Computed values

| compound | theory | work of separation [J/m²] | shortest distance across [Å] | interface dipole [eV] |
|---|---|---|---|---|
| tetragonal Rb2HgO2(001)/orthorhombic CsS(101) interface, fit 2 | r2SCAN+rVV10 | 0.248 | 2.90 | 0.00905 |
| cubic GaSb(100)/B1 LiF(100) interface | r2SCAN+rVV10 | 0.233 | 2.33 | 1.32 |
| tetragonal GeO2(100)/cubic Mg3P2(110) interface | r2SCAN+rVV10 | 1.62 | 1.90 | 1.06 |
| monoclinic Cu2GeS3(010)/cubic TiNiSn(110) interface, fit 2 | r2SCAN+rVV10 | 2.13 | 2.21 | 0.680 |